Computed values

DFT (r2SCAN) run on AlMn4Ta3 (P4/mmm) finished: states at the Fermi level = 0.33 per eV per atom
DFT (r2SCAN) run on In5Ir3Sr2 (Cmc2_1) finished: mean Bader charge (Sr) = 1.34 e, mean Bader charge (Ir) = -1.47 e, mean Bader charge (In) = 0.35 e
DFT (r2SCAN) run on IrLaSb (P-62m) finished: states at Fermi level with spin-orbit coupling = 0.64 per eV per atom
r²SCAN shifted to the HSE06 gap run on SrAs2O6 (P6_3/mcm) finished: refractive index at 589 nm (across c) = 1.82, refractive index at 589 nm (along c) = 1.78
DFT (r2SCAN) run on Sn2InNi2 (Pmmn) finished: states at the Fermi level = 0.29 per eV per atom
DFT (r2SCAN) run on Ga3Y8Se4S (R-3m) finished: unscreened plasma energy of free electrons = 2.17 eV, least unscreened plasma energy over polarisations = 2.02 eV, lowest plasmon = 15.73 eV, sunlight absorbed by an opaque piece = 56 %, daylight through a 10 nm film = 46 %, width of hyperbolic range = 0.00 eV
DFT (r2SCAN) run on Na3AgF6 (P21/c) finished: Curie temperature = 5.2 K, mean field temperature = 7.0 K, Curie Weiss temperature = 7.0 K, magnon bandwidth = 3.5 meV, spin wave stiffness = 8.3 meV Å², exchange stiffness = 0.05 pJ/m
DFT (r2SCAN) run on Eu2Ge (Pnma) finished: net moment = 4.7 μB per atom
DFT (r2SCAN) run on Cr2MoGe (P4_2/mmc) finished: calculated band gap = 0.0 eV
DFT (r2SCAN) run on Fe5ZrB2 (Immm) finished: width of hyperbolic range = 0.00 eV, mean interband ε2 from 800 to 2500 nm = 45
DFT (r2SCAN) run on InZrIr2 (Pmmm) finished: mean interband ε2 from 800 to 2500 nm = 14
DFT (r2SCAN) run on BiMgO5As (P-1) finished: electron density of states mass = 2.0 m_e, effective density of conduction states at 300 K = 7.2e+19 per cm³, distance to the next conduction band = 0.71 eV, hole mass = 1.8 m_e, hole density of states mass = 3.0 m_e, effective density of valence states at 300 K = 1.3e+20 per cm³
hybrid DFT (HSE06) run on V2TaTiO6 (P1) finished: sizes of the largest moments within atomic spheres (V) = 2.12 μB, sizes of the largest moments within atomic spheres (Ti) = 0.67 μB
r²SCAN shifted to the HSE06 gap run on Rb2IrBr2F4 (I4/mmm) finished: refractive index at 589 nm (across c) = 1.68, refractive index at 589 nm (along c) = 1.97
DFT (r2SCAN) run on InAu3Mg (P2_1/m) finished: absorption of a small sphere in water (400 to 700 nm) = 18 μm²/μm³, absorption of a small sphere in water (700 to 1350 nm) = 3.1 μm²/μm³
DFT (r2SCAN) run on Ti4Ca3SrO12 (Pm) finished: field gradient Vzz (Sr) = -3.61 ×10²¹ V/m², field gradient's asymmetry (Sr) = 0.83, quadrupole coupling size (Sr) = 26.6 MHz, highest NQR line (Sr) = 4.18 MHz
r²SCAN + SOC run on HfLa3Cs3S8 (R-3m) finished: valence spin splitting = 0.00 meV, valence spin splitting coefficient α = 0.00 eV Å, conduction spin splitting = 0.00 meV, conduction spin splitting coefficient α = 0.00 eV Å
DFT (r2SCAN) run on ZrBi2F11 (Ibam) finished: energy of formation = -2.9 eV per atom
r²SCAN+rVV10 run on Ag3C2O6 (P-1) finished: bulk modulus = 45 GPa
DFT (r2SCAN) run on K3InI6O18 (P-1) finished: shear modulus = 21.3 GPa, Young's modulus = 51.8 GPa, Poisson ratio = 0.21, density = 4.54 g/cm³, hydrostatic bulk modulus = 29.6 GPa, universal anisotropy index = 0.33
DFT (r2SCAN) run on rhombohedral C3S (R3m) finished: gap slope with pressure = 20.7 meV/GPa, calculated gap slope with log volume = -2.21 eV, calculated least direct gap slope with log volume = -2.21 eV, hydrostatic bulk modulus = 107 GPa
DFT (r2SCAN) run on Au3IrNb12 (Pmmm) finished: states at Fermi level with spin-orbit coupling = 1.23 per eV per atom
DFT (r2SCAN) run on Sn2AlInBa3 (Imm2) finished: resistivity times mean free path along worst axis = 435 ×10⁻¹⁶ Ω m²
DFT (r2SCAN) run on Al9Pt2Mg (I4_1/amd) finished: elastic constant (C11) = 156 GPa, elastic constant (C12) = 73.0 GPa, elastic constant (C13) = 86.5 GPa, elastic constant (C33) = 177 GPa, elastic constant (C44) = 44.3 GPa, elastic constant (C66) = 43.0 GPa